Formula  System  Method  Remark  Result
bare cubic TaN(100), distorted  S atom (bonded to 2 H, and to Ta of the surface) of intact adsorbed H2S, coverage 0.65 per nm²  PBEsol ΔSCF on r²SCAN+rVV10 geometries  not checked against measurements; the thin slab distorts; the surface is metastable, as it has a lower form; the slab is probably too thin, so it may be 0.4 eV off; at best metastable, as a reacted form is lower  core-level S 2p3/2 binding-energy shift (relative to S bonded to 2 H in gaseous H2S, after adding the adsorbate-free surface's work function) -2.31 eV
bare GaAs(110)  S atom (in SH; bonded to H, and to Ga of the surface) of the adsorbed product of the step H2S → SH* + H* (H2S dissociates at a bond to H), coverage 0.74 per nm²  PBEsol ΔSCF on r²SCAN+rVV10 geometries  not checked against measurements; the product may have lower forms  core-level S 2p3/2 binding-energy shift (relative to S bonded to 2 H in gaseous H2S) -3.82 eV